Simulation summary

Formula & Space group & Theory & Result \\
\hline
Sr$_{2}$Pd$_{3}$Ga & P6$_{3}$/mmc, No. 194 & DFT (r2SCAN) & states at the Fermi level per eV per atom of its element (Sr 4d) 0.47; states at the Fermi level per eV per atom of its element (Pd 4d) 0.19; states at the Fermi level per eV per atom of its element (Ga 4s) 0.062; states at the Fermi level per eV per atom of its element (Ga 4p) 0.86 \\
Sc$_{2}$RuGe$_{2}$ & P4/mbm, No. 127 & DFT (r2SCAN) & states at the Fermi level per eV per atom of its element (Sc 3d) 0.48; states at the Fermi level per eV per atom of its element (Ru 4d) 0.73; states at the Fermi level per eV per atom of its element (Ge 4s) 0.006; states at the Fermi level per eV per atom of its element (Ge 4p) 0.10 \\
CmSi$_{2}$ & I4$_{1}$/amd, No. 141 & DFT (r2SCAN) & states at the Fermi level per eV per atom of its element (Cm 6d) 0.39; states at the Fermi level per eV per atom of its element (Cm 5f) 0.25; states at the Fermi level per eV per atom of its element (Si 3p) 0.20 \\
Rb$_{2}$Cu$_{2}$VTe$_{4}$ & C222, No. 21 & r2SCAN+rVV10 & states at the Fermi level per eV per atom of its element (Cu 3d) 0.12; states at the Fermi level per eV per atom of its element (V 3d) 1.38; states at the Fermi level per eV per atom of its element (Te 5s) 0.005; states at the Fermi level per eV per atom of its element (Te 5p) 0.20 \\
V$_{3}$CrIr$_{4}$ & Cmmm, No. 65 & DFT (r2SCAN) & states at the Fermi level per eV per atom of its element (V 3d) 0.97; states at the Fermi level per eV per atom of its element (Cr 3d) 0.85; states at the Fermi level per eV per atom of its element (Ir 5d) 0.35 \\
Ta8B11 & Imm2 & DFT (r2SCAN) & states at the Fermi level per eV per atom of its element (Ta 5d) 0.43; states at the Fermi level per eV per atom of its element (B 2p) 0.066 \\
ZrCu$_{7}$Al$_{5}$ & Imm2, No. 44 & DFT (r2SCAN) & states at the Fermi level per eV per atom of its element (Zr 4d) 0.88; states at the Fermi level per eV per atom of its element (Cu 3d) 0.087; states at the Fermi level per eV per atom of its element (Al 3p) 0.23 \\
SrRhCd$_{2}$ & Cmcm, No. 63 & DFT (r2SCAN) & states at the Fermi level per eV per atom of its element (Sr 4d) 0.46; states at the Fermi level per eV per atom of its element (Rh 4d) 0.58; states at the Fermi level per eV per atom of its element (Cd 4d) 0.010 \\
Cu$_{13}$Ge$_{3}$WS$_{16}$ & P$\bar{4}$3n, No. 218 & DFT (r2SCAN) & states at the Fermi level per eV per atom of its element (Cu 3d) 0.34; states at the Fermi level per eV per atom of its element (Ge 4s) 0.004; states at the Fermi level per eV per atom of its element (Ge 4p) 0.025; states at the Fermi level per eV per atom of its element (W 5d) 0.23; states at the Fermi level per eV per atom of its element (S 3p) 0.27 \\
Au$_{2}$SbF$_{8}$ & C2/m, No. 12 & r2SCAN+rVV10 & states at the Fermi level per eV per atom of its element (Au 5d) 0.20; states at the Fermi level per eV per atom of its element (Sb 5s) 0.001; states at the Fermi level per eV per atom of its element (Sb 5p) 0.001; states at the Fermi level per eV per atom of its element (F 2p) 0.019 \\
VMn$_{2}$Pd$_{5}$ & Pbam, No. 55 & DFT (r2SCAN) & states at the Fermi level per eV per atom of its element (V 3d) 1.79; states at the Fermi level per eV per atom of its element (Mn 3d) 0.29; states at the Fermi level per eV per atom of its element (Pd 4d) 0.30 \\
Ag$_{2}$Au$_{3}$In & Pmmn, No. 59 & DFT (r2SCAN) & states at the Fermi level per eV per atom of its element (Ag 4d) 0.046; states at the Fermi level per eV per atom of its element (Au 5d) 0.082; states at the Fermi level per eV per atom of its element (In 5s) 0.12; states at the Fermi level per eV per atom of its element (In 5p) 0.49 \\
YScGaAl & F-43m & DFT (r2SCAN) & states at the Fermi level per eV per atom of its element (Y 4d) 0.46; states at the Fermi level per eV per atom of its element (Sc 3d) 0.63; states at the Fermi level per eV per atom of its element (Ga 4s) 0.055; states at the Fermi level per eV per atom of its element (Ga 4p) 0.13; states at the Fermi level per eV per atom of its element (Al 3p) 0.18 \\
BaMo$_{3}$As$_{3}$ & P6$_{3}$/m, No. 176 & DFT (r2SCAN) & states at the Fermi level per eV per atom of its element (Ba 5d) 0.22; states at the Fermi level per eV per atom of its element (Mo 4d) 0.80; states at the Fermi level per eV per atom of its element (As 4s) 0.009; states at the Fermi level per eV per atom of its element (As 4p) 0.49 \\
Zr2ZnSi & Amm2 & DFT (r2SCAN) & states at the Fermi level per eV per atom of its element (Zr 4d) 0.97; states at the Fermi level per eV per atom of its element (Zn 3d) 0.026; states at the Fermi level per eV per atom of its element (Si 3p) 0.056 \\
Ta$_{3}$Ru$_{2}$Pt & Pmma, No. 51 & DFT (r2SCAN) & states at the Fermi level per eV per atom of its element (Ta 5d) 0.85; states at the Fermi level per eV per atom of its element (Ru 4d) 0.56; states at the Fermi level per eV per atom of its element (Pt 5d) 0.26 \\
Sr$_{3}$Au$_{8}$ & Immm, No. 71 & DFT (r2SCAN) & states at the Fermi level per eV per atom of its element (Sr 4d) 0.33; states at the Fermi level per eV per atom of its element (Au 5d) 0.060 \\
Sr3In6Sn5 & Pmmn & DFT (r2SCAN) & states at the Fermi level per eV per atom of its element (Sr 4d) 0.27; states at the Fermi level per eV per atom of its element (In 5s) 0.12; states at the Fermi level per eV per atom of its element (In 5p) 0.23; states at the Fermi level per eV per atom of its element (Sn 5s) 0.066; states at the Fermi level per eV per atom of its element (Sn 5p) 0.27 \\
Ag$_{2}$GeSbS$_{4}$ & Pmn2$_{1}$, No. 31 & DFT (r2SCAN) & states at the Fermi level per eV per atom of its element (Ag 4d) 0.012; states at the Fermi level per eV per atom of its element (Ge 4s) 0.069; states at the Fermi level per eV per atom of its element (Ge 4p) 0.048; states at the Fermi level per eV per atom of its element (Sb 5s) 0.009; states at the Fermi level per eV per atom of its element (Sb 5p) 0.62; states at the Fermi level per eV per atom of its element (S 3p) 0.085 \\
Ti$_{2}$W$_{4}$Al$_{3}$C$_{3}$ & C2/c, No. 15 & DFT (r2SCAN) & states at the Fermi level per eV per atom of its element (Ti 3d) 0.57; states at the Fermi level per eV per atom of its element (W 5d) 0.73; states at the Fermi level per eV per atom of its element (Al 3p) 0.10; states at the Fermi level per eV per atom of its element (C 2p) 0.079 \\
Sc$_{2}$PtAl & P4/mmm, No. 123 & DFT (r2SCAN) & states at the Fermi level per eV per atom of its element (Sc 3d) 0.37; states at the Fermi level per eV per atom of its element (Pt 5d) 0.20; states at the Fermi level per eV per atom of its element (Al 3p) 0.17 \\
Sr2AgAu3Ge4 & P-4m2 & DFT (r2SCAN) & states at the Fermi level per eV per atom of its element (Sr 4d) 0.30; states at the Fermi level per eV per atom of its element (Ag 4d) 0.096; states at the Fermi level per eV per atom of its element (Au 5d) 0.12; states at the Fermi level per eV per atom of its element (Ge 4s) 0.057; states at the Fermi level per eV per atom of its element (Ge 4p) 0.49 \\
Mn3Te8 & R-3 & r2SCAN+rVV10 & states at the Fermi level per eV per atom of its element (Mn 3d) 0.20; states at the Fermi level per eV per atom of its element (Te 5s) 0.006; states at the Fermi level per eV per atom of its element (Te 5p) 0.42 \\
Ag$_{6}$Zn$_{5}$In & Cmmm, No. 65 & DFT (r2SCAN) & states at the Fermi level per eV per atom of its element (Ag 4d) 0.036; states at the Fermi level per eV per atom of its element (Zn 3d) 0.004; states at the Fermi level per eV per atom of its element (In 5s) 0.069; states at the Fermi level per eV per atom of its element (In 5p) 0.45 \\
Ca$_{2}$Co$_{2}$Ni$_{15}$ & R$\bar{3}$m, No. 166 & DFT (r2SCAN) & states at the Fermi level per eV per atom of its element (Ca 3d) 0.15; states at the Fermi level per eV per atom of its element (Co 3d) 1.12; states at the Fermi level per eV per atom of its element (Ni 3d) 0.87 \\
HfZr$_{2}$Si$_{2}$ & P4/mbm, No. 127 & DFT (r2SCAN) & states at the Fermi level per eV per atom of its element (Hf 5d) 1.18; states at the Fermi level per eV per atom of its element (Zr 4d) 0.91; states at the Fermi level per eV per atom of its element (Si 3p) 0.11 \\
YMgSi$_{2}$ & I4$_{1}$/amd, No. 141 & DFT (r2SCAN) & states at the Fermi level per eV per atom of its element (Y 4d) 0.40; states at the Fermi level per eV per atom of its element (Si 3p) 0.19 \\
Ni$_{2}$CuAuN & P4/mmm, No. 123 & DFT (r2SCAN) & states at the Fermi level per eV per atom of its element (Ni 3d) 0.86; states at the Fermi level per eV per atom of its element (Cu 3d) 0.073; states at the Fermi level per eV per atom of its element (Au 5d) 0.049; states at the Fermi level per eV per atom of its element (N 2p) 0.37 \\
AgMn$_{4}$S$_{8}$ & F$\bar{4}$3m, No. 216 & DFT (r2SCAN) & states at the Fermi level per eV per atom of its element (Ag 4d) 0.067; states at the Fermi level per eV per atom of its element (Mn 3d) 0.37; states at the Fermi level per eV per atom of its element (S 3p) 0.31 \\
Ca$_{3}$LaTi$_{4}$O$_{12}$ & Pm, No. 6 & r2SCAN+U & states at the Fermi level per eV per atom of its element (Ca 3d) 0.013; states at the Fermi level per eV per atom of its element (La 5d) 0.025; states at the Fermi level per eV per atom of its element (La 4f) 0.033; states at the Fermi level per eV per atom of its element (Ti 3d) 0.67; states at the Fermi level per eV per atom of its element (O 2p) 0.020 \\
SrMg$_{2}$RuGa & P4/mmm, No. 123 & DFT (r2SCAN) & states at the Fermi level per eV per atom of its element (Sr 4d) 0.35; states at the Fermi level per eV per atom of its element (Ru 4d) 0.32; states at the Fermi level per eV per atom of its element (Ga 4s) 0.011; states at the Fermi level per eV per atom of its element (Ga 4p) 0.49 \\
Mg$_{6}$Rh$_{5}$Cu & Immm, No. 71 & DFT (r2SCAN) & states at the Fermi level per eV per atom of its element (Rh 4d) 0.55; states at the Fermi level per eV per atom of its element (Cu 3d) 0.077 \\